Calculated properties

| Compound | Symmetry | System | Theory | Remark | Result | measured |
|---|---|---|---|---|---|---|
| Ag (silver) | Fm-3m | (5 5 7) slab, vicinal to (111), no surface reconstruction | PBEsol | not checked against measurements | workfunction 4.47 eV | Ag (Fm-3m): work function = 4.52 eV |
| interstitial O in amorphous Ga-Zn oxide (Ga:Zn = 1:5) | - | mean over sites | HSE06 | a learned potential made the glass; not checked against measurements, and a related check on crystals missed; the RPA puts such levels lower in energy | (0/2−) transition level below the conduction band 1.14 eV | - |
| Ta(NH3)F4(ads) → TaF4(ads) + NH3(ads) on ε-TaN(10-11) (N termination) | - | - | optB88-vdW//rev-vdW-DF2 | this method puts whole depositions too far uphill | reaction energy E_rxn, non-interacting separate adsorbates -0.56 eV | - |
| the reaction Sc(CH3)Cl2* + H* → ScCl2* + CH4* on Al/Sc-terminated Al3Sc(111) | - | - | RPBE//rev-vdW-DF2 | the saddle is only one stage's, and another may be higher; DFT didn't follow the whole path | E_a relative to separately adsorbed reactants 0.72 eV | - |
| clean Ru(0001) vs. SiOCH modelled as methylated a-SiO2 with 2.8 Si-CH3/nm² and 1.4 OH/nm² | - | initial uptake of (2,4-dimethylpentadienyl)(ethylcyclopentadienyl)ruthenium after the inhibitor acetylacetone (enol) (100 Pa; a layer with a one-molecule gap in each cell wherever it stays), partial pressure of the precursor: 10 Pa | transition-state theory on optB88-vdW//r²SCAN+rVV10 (no better than guessing on published processes) | r2SCAN+rVV10 missed its lab check on sticking probabilities; first steps on ideal surfaces, not a film's selectivity; one patch of a glass that a learned potential made; the slab may have a lower form; this approach missed its lab check on selectivity; uptake on Ru(0001) may be too high; uptake on SiOCH may be too low | log10 uptake rate on Ru(0001) minus log10 uptake rate on SiOCH at 250 °C 7.5; log10 uptake rate on Ru(0001) minus log10 uptake rate on SiOCH at 350 °C 6.1 | - |
| one Cd atom on free-standing monolayer 1H-TaS2 with one S vacancy in the upper face | - | at the transition state for passing through | rev-vdW-DF2 | - | atom height above the monolayer mid-plane -0.38 Å; Bader effective charge of Cd, positive for electron loss 0.61 e; site-projected moment of Cd (Hirshfeld scheme) 0.00 μB; total magnetization 0 μB; distance of closest approach between Cd and S atoms 2.38 Å; distance of closest approach between Cd and Ta atoms 2.98 Å | - |
| bare Rh(111) | - | Si atom (bonded to 4 C) of intact adsorbed SiMe4, coverage 1.01 per nm² | RPBE ΔSCF on r²SCAN+rVV10 geometries | not checked against measurements; the hole is probably overscreened in this small cell | core-level Si 2p3/2 binding-energy shift (relative to Si bonded to 4 C in gaseous SiMe4, after adding the adsorbate-free surface's work function) -0.77 eV | - |
| substitutional Ce on the Hf site at the 90° head-to-tail (011) domain wall of orthorhombic Pca2_1 HfO2 | - | one defect of charge 0 per 74 Å² of twin boundary, at (0, 0, 0) in the nonpolar parent cell, b and c swapped across the boundary by (a,c,b) | HSE06 on r²SCAN+rVV10 geometries | not checked against measurements; the wall slides freely from some places | defect–domain-wall binding energy (positive = attractive) 0.075 eV | - |
| amorphous mixed oxide of indium, gallium and zinc in the atomic proportions 10:1:1 | - | Zn atom (bonded to 4 O; 3.41 Å from the defect) at an O vacancy holding one H (charge +1; as H on metal; the missing O was bonded to 4 In; nearest metals In at 2.2 Å, In at 2.2 Å, In at 2.5 Å, In at 3.1 Å and Zn at 3.4 Å) | HSE06 on r²SCAN geometries | such values missed their lab check; a learned potential made the glass | ⁶⁷Zn quadrupole coupling C_Q (eQV_zz/h) -16.5 MHz | - |
| 4H-silicon carbide | - | gold dopant on a silicon site, 4H, Si(h) site, neutral charge state, 3 unpaired electrons | HSE06 (partly with r²SCAN force constants) + T-matrix | not checked against measurements; leaves out scattering by the defect's spin or reorientation; from a small supercell, whose images affect the defect strongly | phonon-scattering resonance frequency f_res 3.0 THz | - |
| gas-phase reaction BMe2(CH2SiMe3) → BMe2 + CH2SiMe3 | - | - | ωB97M(2)//PBE0-D3(BJ) | not checked against measurements | BDE_298 446.1 kJ mol⁻¹ | - |
| fcc Al Σ9 (111)/(-1-15) [1-10] asymmetric tilt GB | - | - | r2SCAN | - | r_void,max (void center to nearest nucleus) 2.13 Å | - |
| gaseous PF4⁻ | - | singlet, anion of: phosphorus tetrafluoride | ωB97X-D3(BJ) | - | zero-point vibrational energy (ZPVE) 0.269 eV; minimum harmonic frequency ω_min 205 cm^-1; maximum harmonic vibrational wavenumber 805 cm^-1 | - |
| an isolated pair of neutral He and Tl atoms | - | lowest electronic state found, relative to the separate atoms | scalar-relativistic PBE0 | not checked against measurements; lacks spin-orbit coupling, which matters here | potential energy of interaction with the atoms 0.6 Å apart 163.5 eV; potential energy of interaction with the atoms 0.7 Å apart 99.95 eV; potential energy of interaction with the atoms 0.8 Å apart 63.55 eV; potential energy of interaction with the atoms 0.9 Å apart 41.32 eV; potential energy of interaction with the atoms 1 Å apart 27.23 eV; potential energy of interaction with the atoms 1.1 Å apart 18.16 eV | - |
| Mg3TiNi2 | Fd-3m | r2SCAN structure | LAK | - | ρ₀ × λ, isotropic constant electron mean free path 22.5 ×10⁻¹⁶ Ω m² | - |
| isolated system of one neutral calcium atom and one neutral platinum atom | - | lowest potential curve found, separated-atom asymptote set to zero | scalar-relativistic ωB97M-V | not checked against measurements; lacks spin-orbit coupling, which matters here | potential energy of interaction with the atoms 1 Å apart 144.9 eV; potential energy of interaction with the atoms 1.1 Å apart 90.18 eV; potential energy of interaction with the atoms 1.2 Å apart 56.04 eV; potential energy of interaction with the atoms 1.3 Å apart 34.29 eV; potential energy of interaction with the atoms 1.4 Å apart 20.41 eV; potential energy of interaction with the atoms 1.5 Å apart 11.59 eV | - |
| pristine monoclinic ZrO2(-111) | - | N atom (in C6H18N3Zr; bonded to 2 C and Zr) of reacted Zr(NMe2)4 (split into C6H18N3Zr (on O and Zr) and C2H6N (on Zr)), adsorption density 0.75 nm⁻² | r²SCAN+rVV10 | other products may be lower | N–C bond length 1.45 Å; N–Zr bond length 2.06 Å; height relative to the topmost heavy atom of the surface before adsorption 3.0 Å | - |
| rutile-type TiO2 with 1 substitutional Mg on the Ti sublattice and 1 vacancy on the O sublattice per 8-formula-unit cell | - | (110) film commensurately strained to a SnO2 substrate, minimum-energy configuration among those examined, P1, ideal rutile axes ordered a ≤ b, single domain, 0 K, all strains held constant | r²SCAN+rVV10 with PBEsol's Born charges and ε∞ | this method missed its lab check; for one orientation of the dopants; the cell is polar, so this may be a frozen ferroelectric's response; r2SCAN+rVV10 missed a lab check of how strain shifts anatase's soft mode; undoped rutile TiO2 comes out much too soft | induced OOP polarization at 1 MV/cm (dielectrically softer sense) 2.81 μC/cm²; energy density ∫E dP on charging to 1 MV/cm in the softer of the two out-of-plane directions 1.41 J/cm³ | - |
| bare (100)-oriented silicon surface with asymmetric dimers in a primitive (2×2) pattern | - | Zr atom (bonded to 3 N and 5 C, and to Si of the surface) of intact adsorbed ZrCp(NMe2)3, adsorption density 0.85 nm⁻² | r²SCAN ΔSCF on r²SCAN+rVV10 geometries | its lab check passed, but had no case like this; partly dissociated, with a bond stretched by over 18%; its calibration, in a metal, may not carry over; less sure, as electrons probably drifted into a level that the hole pulls down; less sure for a transition metal in a compound | Zr 3d5/2 core-electron binding energy (CEBE) from the adsorbate-free substrate's vacuum level on a scale anchored to one measured line 186.32 eV | - |
| hydrogen-terminated Si(001)-2×1 surface | - | neutral As atom on Si's site, surface cell area 2.36 nm² | r²SCAN+rVV10 | - | mean bond distance from As in the top atomic layer to neighbouring host atoms 2.43 Å; mean As–host bond distance with As in the 2nd atomic layer 2.44 Å; mean length of the As atom's bonds to the host (in the third atomic layer (between the dimer rows)) 2.46 Å; mean length of the As atom's bonds to the host (in the third atomic layer (under a dimer row)) 2.41 Å; mean length of the As atom's bonds to the host (in the fourth atomic layer (between the dimer rows)) 2.46 Å; mean length of the As atom's bonds to the host (in the fourth atomic layer (under a dimer row)) 2.41 Å | - |
| transition state of the gas-phase ligand exchange Ru(EtCp)2 + Al(CH3)3 → Ru(EtCp)(CH3) + Al(EtCp)(CH3)2 | - | singlet channel, step 2 out of 2 | ωB97X-D3(BJ) | - | imag. freq. (abs. value) 87 cm^-1; length of the extra ruthenium-aluminum bond connecting the two reaction partners 2.55 Å; Ru-Al MBO (additional reactant–reactant bond) 0.41; sum of Hirshfeld atomic charges Σq over the fragment from reactant 1 0.28 e | - |
| Cl at the coincidence-lattice interface between Rh(111) and Si-terminated 3C-SiC(111) | - | one solute atom per 0.75 nm², with SiC strained 0.7% and 0.7% to fit a 4:3 surface-cell match at 30° rotation | PBEsol | not checked against measurements; an idealized interface, with no sites tried inside the SiC | ΔE_seg for the most stable segregation site, bulk Rh substitutional reference (negative = attractive) -0.94 eV | - |
| bare TiN(100) versus amorphous SiO2 with 4.1 OH per nm² | - | initial uptake of HfCl4 after the inhibitor ethanol (100 Pa; a layer with a one-molecule gap in each cell wherever it stays), precursor at 10 Pa | transition-state theory on r²SCAN+rVV10 (no better than guessing on published processes) | this method missed its lab check on sticking probabilities; first steps on ideal surfaces, not a film's selectivity; one patch of a glass that a learned potential made; the slab has a lower form; this approach missed its lab check on selectivity; uptake on TiN(100) is rough | log₁₀ of the uptake-rate ratio of TiN(100) to SiO2 at 150 °C -1.7; log₁₀ of the uptake-rate ratio of TiN(100) to SiO2 at 250 °C -2.2; log₁₀ of the uptake-rate ratio of TiN(100) to SiO2 at 350 °C -2.5 | - |
| amorphous SiO2 surface with an OH density of 4.1 nm⁻² | - | reaction C5H9O2* + H2O → tBuCOOH + OH* at a full inhibitor layer of pivalic acid (bound by tBuCOOH + OH* → C5H9O2* + H2O; 2.8 per nm²), in-plane cell area 1.45 nm², pressure of the gas 10 Pa | transition-state theory on ωB97M-V//r²SCAN+rVV10 | r2SCAN+rVV10 missed its lab check on layers' densities and losses; one patch of a glass that a learned potential made; the slab has a lower form | Arrhenius desorption energy E_des of the gaseous product, T = 250 °C 0.57 eV; lg(k_des/s⁻¹) for gaseous product desorption, T = 250 °C 11.1 | - |